First-principles data

| Compound | Space group | System | Method | Cell spin magnetic moment [μ_B] | Largest atomic spin magnetic moment [μ_B] |
|---|---|---|---|---|---|
| SrPbCdO2Cl2 | Cm | Se substituting for Cl (next to 2 Cd and 2 Sr), 1 in 8 | r2SCAN+rVV10 | 1 | 0.333 |